* CuTaF6 in #148: r2SCAN shifted to the HSE06 gap RI at 589 nm (polarization ⊥ c) 1.96, refractive index n_c at 589 nm 2.06
* C22H8F8I4 in #2: r2SCAN+rVV10 shifted to the HSE06 gap index of refraction at 50° to the b-axis for a wavelength of 589 nm 1.79, refractive index at 28° from [001] at a wavelength of 589 nm 1.90, index of refraction at 45° to the b-axis for a wavelength of 589 nm 2.08
* AgGe2AsS6 in #15: r2SCAN shifted to the HSE06 gap RI at 589 nm (vibration direction 24° from a) 2.93, refractive index along the b axis at 589 nm 2.94, refractive index at 44° from [001] at a wavelength of 589 nm 3.44
* Mg2V(PO4)(P2O7) in #14: r2SCAN+U shifted to the HSE06 gap RI at 589 nm (vibration direction 3° from a) 1.64, refractive index along the b axis at 589 nm 1.66, refractive index (589 nm, nearly ⊥ ab plane) 1.69
* Rb2MoO2S2 in C2/c: r2SCAN+rVV10 shifted to the HSE06 gap refractive index nearly perpendicular to (100) at a wavelength of 589 nm 1.96, refractive index along the b axis at 589 nm 2.13, refractive index at 4° from [001] at a wavelength of 589 nm 2.41
* C15H11Br2CuN2O in #2: r2SCAN+rVV10 shifted to the HSE06 gap index of refraction at 33° to the b-axis for a wavelength of 589 nm 1.73, index of refraction at 58° to the b-axis for a wavelength of 589 nm 2.18, refractive index at 29° from [001] at a wavelength of 589 nm 3.81
* Na3Ba2PaS6 in #12: r2SCAN+rVV10 shifted to the HSE06 gap refractive index along c* at a wavelength of 589 nm 2.18, refractive index along the b axis at 589 nm 2.25, refractive index along the a axis at 589 nm 2.26
* AgBiMoO5 in #15: r2SCAN shifted to the HSE06 gap RI at 589 nm (vibration direction 3° from a) 2.16, refractive index (589 nm, nearly ⊥ ab plane) 2.30, refractive index along the b axis at 589 nm 2.26
* K3TlNp2S6 in #12: r2SCAN+rVV10 shifted to the HSE06 gap refractive index at 31° from [001] at a wavelength of 589 nm 2.32, index of refraction at 17° to the b-axis for a wavelength of 589 nm 2.54, RI at 589 nm (vibration direction 47° from a) 2.78
* Tl3Er2ScTe6 in C2/m: r2SCAN+rVV10 shifted to the HSE06 gap refractive index along the b axis at 589 nm 3.58, RI at 589 nm (vibration direction 4° from a) 3.58, refractive index (589 nm, nearly ⊥ ab plane) 3.63
* Rb3La2InO6 in #12: r2SCAN shifted to the HSE06 gap refractive index along c* at a wavelength of 589 nm 1.85, refractive index along the a axis at 589 nm 1.94, refractive index along the b axis at 589 nm 1.94
* K2Cu2ThS4 in C2/m: r2SCAN shifted to the HSE06 gap refractive index along c* at a wavelength of 589 nm 2.31, refractive index along the b axis at 589 nm 2.52, refractive index along the a axis at 589 nm 2.63